Calculated properties

[r2SCAN meta-GGA] tetragonal Br₂CuFTl in P4/mmm, #123: calculated band gap with SOC = 0.00 eV
[r2SCAN+rVV10] KSiSe3 in P-1: splitting of the top two valence bands = 0.22 eV
[r2SCAN meta-GGA] tetragonal AgCaGe₂Zn in I-4m2, #119: colour parameter L* = 72, redness (a*) = 1, CIE 1976 b* coordinate = -6, chroma C* = 6
[r2SCAN meta-GGA] orthorhombic AlNiPdPt in Pmmm, #47: reflectivity (450 nm) = 60 %, reflectivity (550 nm) = 65 %, reflectivity (633 nm) = 65 %, reflectivity (650 nm) = 65 %